We ran r2SCAN on Co2Ba2As2N in P-1 and found that its Bader partial charge averaged over Ba sites is 1.31 e, its Bader partial charge averaged over Co sites is 0.40 e, its Bader partial charge averaged over As sites is -1.03 e and its Bader partial charge averaged over N sites is -1.36 e.